crystal	system	theory	remark	energy referenced to the wurtzite polymorph [meV per formula unit]
layered hexagonal phase of Al$_{0.75}$Sc$_{0.25}$N with a lanthanum cation fraction of 12.5%, constrained to stay flat	stress-free, one quasi-random Al30Sc12La6N48 cell	DFT-PBEsol	not checked against measurements	120.2
layered hexagonal phase of GaN with a scandium cation fraction of 66.7%, constrained to stay flat	stress-free, one quasi-random Sc32Ga16N48 cell	DFT-r2SCAN	not checked against measurements	12.9
Zn-Hf co-doped h-BN-like GaN (4.17% Zn, 4.17% Hf of cation sites), constrained to be planar	stress-free, one quasi-random Ga44Zn2Hf2N48 cell	r2SCAN+rVV10	not checked against measurements	429.3
layered hexagonal phase of Al$_{0.67}$Sc$_{0.33}$N with an indium cation fraction of 4.17%, constrained to stay flat	stress-free, one quasi-random Al30Sc16In2N48 cell	DFT-r2SCAN	not checked against measurements	100.7
layered hexagonal phase of ZnO with a cadmium cation fraction of 16.7%, constrained to stay flat	stress-free, one quasi-random Zn40Cd8O48 cell	DFT-r2SCAN	not checked against measurements	113.1
Zn-Ta co-doped h-BN-like AlN (4.17% Zn, 2.08% Ta of cation sites), constrained to be planar	stress-free, one quasi-random Al45Zn2TaN48 cell	DFT-PBEsol	not checked against measurements	176.1
Zn$_{0.67}$Mg$_{0.33}$O with 4.17% cation-site Y doping compensated by 2.08% cation-site vacancies in the layered-hexagonal (h-BN-type) phase, layers held planar	stress-free, one quasi-random Zn29Mg16Y2O48 cell	DFT (LDA)	not checked against measurements	24.8
zinc blende AlN with La on 4.17% of the cation sites	stress-free, one quasi-random Al46La2N48 cell	r2SCAN+rVV10	not checked against measurements	53.6
layered hexagonal ZnO, held flat	stress-free	r2SCAN+rVV10	not checked against measurements	107.6
layered hexagonal (held flat) GaN with Sr on 8.33% of the cation sites and Ti on 8.33% of the cation sites	stress-free, one quasi-random Ga40Sr4Ti4N48 cell	HSE06 on r2SCAN+rVV10 geometries	not checked against measurements	401.1
rs-GaN with 16.7 cation% Sc	stress-free, one quasi-random Ga40Sc8N48 cell	r2SCAN+rVV10	this method missed its lab check	583.1
layered hexagonal (held flat) GaN with Mg on 16.7% of the cation sites and Si on 16.7% of the cation sites	stress-free, one quasi-random Ga32Mg8Si8N48 cell	HSE06 on r2SCAN+rVV10 geometries	not checked against measurements	428.6
Mg-Ti co-doped h-BN-like GaN (16.7% Mg, 16.7% Ti of cation sites), constrained to be planar	stress-free, one quasi-random Ga32Mg8Ti8N48 cell	DFT-PBEsol	not checked against measurements	231.6
layered hexagonal phase of AlN with a scandium cation fraction of 50%, constrained to stay flat	stress-free, one quasi-random Al24Sc24N48 cell	DFT-r2SCAN	not checked against measurements	21.2
zinc blende AlN with Mg on 4.17% of the cation sites and Sn on 4.17% of the cation sites	stress-free, one quasi-random Al44Mg2Sn2N48 cell	DFT-PBEsol	not checked against measurements	51.8
layered hexagonal phase of ZnO with a strontium cation fraction of 25%, constrained to stay flat	stress-free, one quasi-random Zn36Sr12O48 cell	r2SCAN+rVV10	not checked against measurements	140.0
layered hexagonal phase of Al$_{0.67}$Sc$_{0.33}$N with an yttrium cation fraction of 2.08%, constrained to stay flat	stress-free, one quasi-random Al31Sc16YN48 cell	DFT (LDA)	not checked against measurements	34.7
Zn-doped rocksalt Al$_{0.67}$Sc$_{0.33}$N with 12.5% cation substitution and charge-compensating vacancies on 4.17% of the nitrogen sites	stress-free, one quasi-random Al26Sc16Zn6N46 cell	r2SCAN+rVV10	this method missed its lab check	72.4
Ca/Hf co-doped rocksalt GaN with 12.5% Ca and 12.5% Hf on the cation sites	stress-free, one quasi-random Ga36Ca6Hf6N48 cell	HSE06 on r2SCAN+rVV10 geometries	the same calculation in r2SCAN+rVV10 missed its lab check	516.1
rs-Ga$_{0.75}$Sc$_{0.25}$N with 8.33 cation% Al	stress-free, one quasi-random Ga32Sc12Al4N48 cell	DFT-PBEsol	the same calculation in r2SCAN+rVV10 missed its lab check	409.7
layered hexagonal phase of AlN with a gadolinium cation fraction of 16.7%, constrained to stay flat	stress-free, one quasi-random Al40Gd8N48 cell	DFT-r2SCAN	not checked against measurements	274.0
Be-Sn co-doped h-BN-like GaN (16.7% Be, 16.7% Sn of cation sites), constrained to be planar	stress-free, one quasi-random Ga32Be8Sn8N48 cell	DFT-r2SCAN	not checked against measurements	396.5
zinc-blende-type Al$_{0.67}$Sc$_{0.33}$N alloyed with In at a cation fraction of 2.08%	stress-free, one quasi-random Al31Sc16InN48 cell	HSE06 on r2SCAN+rVV10 geometries	not checked against measurements	103.4
zinc blende Al0.75Sc0.25N with Zn on 2.08% of the cation sites and O on 2.08% of the anion sites	stress-free, one quasi-random Al35Sc12ZnN47O cell	DFT (LDA)	not checked against measurements	95.1